DFT results

| formula | system | theory | remark | result |
|---|---|---|---|---|
| amorphous SiO2 with 4.1 OH/nm² | reaction O-H* + SiH3(NSi2H6) → O-SiH3* + disilazane (first ligand exchange), 1.45 nm² surface cell | transition-state theory on HSE06-D3(BJ)//r²SCAN+rVV10 | r2SCAN+rVV10 missed its lab check on barriers; one patch of a glass that a learned potential made | log10 of the rate coefficient in s⁻¹ for crossing the barrier out of the adsorbed state at 300 °C 5.5; log10 of the rate coefficient in s⁻¹ for crossing the barrier out of the adsorbed state at 400 °C 6.3 |
| hydrogen-covered Si(001)-(2×1) surface, apart from the reaction site, with one gallium atom directly underneath that site | reaction Ge2H6(g) → GeH3* + GeH3* (dissociative adsorption) at the two atoms of one dimer (bare Si and bare Si), 2.36 nm² surface cell | transition-state theory on r²SCAN+rVV10 | this method missed its lab check on barriers | log10 of the rate coefficient in s⁻¹ for crossing the barrier out of the adsorbed state at 800 °C 10.5; log10 of the rate coefficient in s⁻¹ for crossing the barrier out of the adsorbed state at 1000 °C 10.9 |
| Si(001) 2×1 surface with the first layer replaced by Ge, without co-adsorbates | reaction GeH2* → Ge* + H2(g) (elimination from an adsorbed fragment; the group's H leaves with one of its own H atoms) bridging neighbouring atoms of two dimers in one row (Ge and Ge), 2.36 nm² surface cell | transition-state theory on rev-vdW-DF2//r²SCAN+rVV10 | not checked against measurements; other bonds change too; the surface rearranged as it relaxed | log10 of k in 1/s for the activated step at a temperature of 400 °C 6.2; log10 of k in 1/s for the activated step at a temperature of 600 °C 7.9; log10 of k in 1/s for the activated step at a temperature of 800 °C 9.0; log10 of k in 1/s for the activated step at a temperature of 1000 °C 9.7 |
| hydroxylated α-Al2O3(0001), with 15.3 bridging OH per nm² | reaction O-H* + AlMe2(OiPr) → O-AlMe2* + iPrOH (first ligand exchange), 1.37 nm² supercell | transition-state theory on r²SCAN+rVV10 | this method missed its lab check on barriers; the products lie above the transition state | common logarithm of the rate coefficient in s⁻¹ for reaction from the adsorbed state at T = 100 °C 5.9; common logarithm of the rate coefficient in s⁻¹ for reaction from the adsorbed state at T = 200 °C 7.3; common logarithm of the rate coefficient in s⁻¹ for reaction from the adsorbed state at T = 300 °C 8.3; common logarithm of the rate coefficient in s⁻¹ for reaction from the adsorbed state at T = 400 °C 8.9 |
| amorphous InGaZnO4 with 6.9 OH/nm² | reaction O-H* + O-AlMeCl* → (O)2AlCl* + CH4 (later ligand exchange; following O-H* + AlMe2Cl → O-AlMeCl* + CH4; the grafted Al is bonded to one O and one OH of the surface), 1.16 nm² surface cell | transition-state theory on ωB97M-V//r²SCAN+rVV10 | r2SCAN+rVV10 missed its lab check on barriers; one patch of a glass that a learned potential made | log10 of k in 1/s for the activated step at a temperature of 100 °C -4.8; log10 of k in 1/s for the activated step at a temperature of 200 °C -1.0; log10 of k in 1/s for the activated step at a temperature of 300 °C 1.6; log10 of k in 1/s for the activated step at a temperature of 400 °C 3.4 |
| otherwise Cl-covered Si(001)-2×1 | reaction PH2C(CH3)3(g) → PHC(CH3)3* + H* (dissociative adsorption) at the two atoms of one dimer (bare Si and bare Si), 2.36 nm² cell | transition-state theory on r²SCAN+rVV10 | this method missed its lab check on barriers | log10 of the rate coefficient in s⁻¹ for crossing the barrier out of the adsorbed state at 400 °C 7.0; log10 of the rate coefficient in s⁻¹ for crossing the barrier out of the adsorbed state at 600 °C 8.4; log10 of the rate coefficient in s⁻¹ for crossing the barrier out of the adsorbed state at 800 °C 9.3; log10 of the rate coefficient in s⁻¹ for crossing the barrier out of the adsorbed state at 1000 °C 9.9 |
| bare monoclinic ZrO2(-111) | ligand transfer O* + NbF5 → O-NbF4* + F*, which hands F to a top Zr atom (originally bonded to 6 O), 1.33 nm² cell | transition-state theory on HSE06-D3(BJ)//r²SCAN+rVV10 | not checked against measurements; a higher saddle may lie on the way | log10 of the unimolecular rate constant in s⁻¹ at 150 °C, adsorbed state to transition state 7.4; log10 of the unimolecular rate constant in s⁻¹ at 250 °C, adsorbed state to transition state 8.4; log10 of the unimolecular rate constant in s⁻¹ at 350 °C, adsorbed state to transition state 9.0 |
| GaN (11-20) surface, otherwise clean | reaction CH3* + H* → CH4(g) (recombinative desorption) at two bonded surface atoms (Ga-CH3 and N-H), 1.14 nm² surface cell | transition-state theory on rev-vdW-DF2//r²SCAN+rVV10 | r2SCAN+rVV10 missed its lab check on barriers | log10 of k in 1/s for the activated step at a temperature of 700 °C 3.0; log10 of k in 1/s for the activated step at a temperature of 900 °C 4.7; log10 of k in 1/s for the activated step at a temperature of 1100 °C 5.9 |
| β-Si3N4(0001) with 6.0 NH2 and 6.0 NH per nm² | reaction N-MoF5* + NH3 → N-MoF4(NH2)* + HF (co-reactant's ligand exchange; following N-H* + MoF6 → N-MoF5* + HF; the grafted Mo is bonded to one N of the surface; one surface proton has also moved), 1.50 nm² cell | transition-state theory on HSE06-D3(BJ)//r²SCAN+rVV10 | r2SCAN+rVV10 missed its lab check on barriers; the products lie above the transition state; the saddle may be that of another motion | log10 of the rate coefficient in s⁻¹ for crossing the barrier out of the adsorbed state at 300 °C 4.7; log10 of the rate coefficient in s⁻¹ for crossing the barrier out of the adsorbed state at 400 °C 5.6 |
| Si(001)-(2×1):H surface, apart from the reacting sites | reaction SiHCl3(g) → SiHCl2* + Cl* (dissociative adsorption; SiHCl2 goes to the As atom and Cl to the Si atom) at the two atoms of one dimer (bare Si and bare As), 2.36 nm² surface cell | transition-state theory on r²SCAN+rVV10 | this method missed its lab check on barriers | log10 of the rate coefficient in s⁻¹ for crossing the barrier out of the adsorbed state at 800 °C 7.7 |
| pristine Ir(111) surface | etch step CCl4(g) → CCl (on 1 Ir) + Cl (on 1 Ir) + 2 Cl (each on 3 Ir) (CCl4 breaking its C-Cl bond), 1.02 nm² surface cell | transition-state theory on r²SCAN+rVV10 | not checked against measurements; a structure isn't fully relaxed | log10 of the unimolecular rate constant in s⁻¹ at 25 °C, adsorbed state to transition state 10.5; log10 of the unimolecular rate constant in s⁻¹ at 250 °C, adsorbed state to transition state 11.6; log10 of the unimolecular rate constant in s⁻¹ at 600 °C, adsorbed state to transition state 12.2 |
| AlN(10-10) surface without adsorbates | reaction In (adatom) + Al (top layer) → In (top layer) + Al (adatom) (an adatom's exchange into the top layer), 1.23 nm² surface cell | transition-state theory on rev-vdW-DF2//r²SCAN+rVV10 | not checked against measurements | log10 of k in 1/s for the activated step at a temperature of 1100 °C 2.7; log10 of k in 1/s for the activated step at a temperature of 1350 °C 4.2; log10 of k in 1/s for the activated step at a temperature of 1600 °C 5.4 |
| hydrogen-covered Si(001)-(2×1) surface, apart from the reaction site, with one antimony atom directly underneath that site | reaction SiH2Cl2(g) → SiH2Cl* + Cl* (dissociative adsorption) at the two atoms of one dimer (bare Si and bare Si), 2.36 nm² surface cell | transition-state theory on HSE06-D3(BJ)//r²SCAN+rVV10 | r2SCAN+rVV10 missed its lab check on barriers | log10 of the rate coefficient in s⁻¹ for crossing the barrier out of the adsorbed state at 800 °C 10.1; log10 of the rate coefficient in s⁻¹ for crossing the barrier out of the adsorbed state at 1000 °C 10.4 |
| hydroxylated rutile-phase SnO2(110) bearing 4.7 terminal and 4.7 bridging OH groups per nm² | reaction O-Sn(NMe2)3* + H2O → O-Sn(NMe2)2(OH)* + HNMe2 (co-reactant's ligand exchange; following O-H* + Sn(NMe2)4 → O-Sn(NMe2)3* + HNMe2; the grafted Sn is bonded to one O and one OH of the surface), 1.29 nm² surface cell | transition-state theory on r²SCAN+rVV10 | this method missed its lab check on barriers; a barrierless path may exist; a lower path may exist; sensitive to the slab's thickness | log10 of the rate coefficient in s⁻¹ for crossing the barrier out of the adsorbed state at 300 °C 6.2; log10 of the rate coefficient in s⁻¹ for crossing the barrier out of the adsorbed state at 400 °C 7.2 |
| GaN(11-20) surface without adsorbates | reaction Si (adatom) + Ga (top layer) → Si (top layer) + Ga (adatom) (an adatom's exchange into the top layer), 1.14 nm² surface cell | transition-state theory on rev-vdW-DF2//r²SCAN+rVV10 | not checked against measurements; its electronic state is in doubt | log10 of k in 1/s for the activated step at a temperature of 700 °C 8.4; log10 of k in 1/s for the activated step at a temperature of 900 °C 9.2; log10 of k in 1/s for the activated step at a temperature of 1100 °C 9.7 |
| otherwise clean pseudomorphic Si0.75Ge0.25(001)-2×1 on Si (−1.0% in-plane strain) | reaction Cl* + H* → HCl(g) (recombinative desorption) at neighbouring atoms of two dimers in one row (Si-Cl and Si-H), 2.36 nm² surface cell | transition-state theory on RPBE//r²SCAN+rVV10 | r2SCAN+rVV10 missed its lab check on barriers; one random arrangement of the alloy; the products lie above the transition state; the saddle may be that of another motion | log10 of k in 1/s for the activated step at a temperature of 400 °C -1.2; log10 of k in 1/s for the activated step at a temperature of 600 °C 2.4; log10 of k in 1/s for the activated step at a temperature of 800 °C 4.7; log10 of k in 1/s for the activated step at a temperature of 1000 °C 6.2 |